Crystal, System, Functional, Remark, d_min(Si_ads-C_surf) [Å]
SiH4 adsorbed on the clean TiC(100) surface, "intact molecule, surface coverage 0.82 nm^-2", rev-vdW-DF2, "at best metastable, as a reacted form is lower in r2SCAN+rVV10", 1.86